At the PBE level, the (010) surface of W2GeSi3 (space group Amm2) (9.2 Å film) shows a work function of 4.37 eV.
According to PBEsol, a (11-20)-oriented surface of Cu2GaAl2 (space group P3m1, trigonal) (4.1 Å film) has a surface energy σ of 1.07 J/m2.